| Crystal | Symmetry | Method | Electron density-of-states effective mass [mₑ] | Conduction band effective density of states N_c at 300 K [per cm³] | Energy distance from the lowest conduction band to the next [eV] | Effective mass of holes [mₑ] | Hole density-of-states effective mass [mₑ] | Effective density of states for holes at T = 300 K [per cm³] |
|---|---|---|---|---|---|---|---|---|
| AsCoTe | P2_13 | r²SCAN | 4.8 | 2.6e+20 | 0.00 | 0.40 | 2.2 | 8.2e+19 |